{"compound": "MgSn4Se5 (magnesium tin selenide)", "space_group": "R-3m", "method": "DFT (LDA)", "density of states within about 0.2 eV of the Fermi level [states/eV per atom]": 0.032}
{"compound": "BaLaCd2Zn2", "space_group": "P-3m1", "system": "on the lattice of BaLaAu2Zn2", "method": "r2SCAN+SOC", "density of states within about 0.2 eV of the Fermi level [states/eV per atom]": 1.036}